{"formula": "hexagonal gallium nitride", "case": "substitutional rhodium impurity at the gallium site, charge -1, spin 3/2, about C3v symmetry, nucleus: Ga with 4 N at 1.90 to 1.96 Å, 3.2 Å from the atom with the most spin, mean of 3 alike", "xc": "PBEsol on HSE06 geometries", "e²qQ/h for ⁶⁹Ga [MHz]": -10.5, "Voronoi spin population of the atom [electrons]": 0.010}
{"formula": "monoclinic gallium oxide", "case": "substitutional lead impurity at the gallium site, charge 0, spin 1/2, on the Ga site with 6 O at a mean 2.00 Å, about Cs symmetry, nucleus: Ga with 6 O at 1.92 to 2.10 Å, 5.49 Å from the atom with the most spin, mean of 2 alike", "xc": "DD-PBE0 on HSE06 geometries", "remark": "this charge is never the stable one", "e²qQ/h for ⁶⁹Ga [MHz]": 13.0, "Voronoi spin population of the atom [electrons]": 0.001}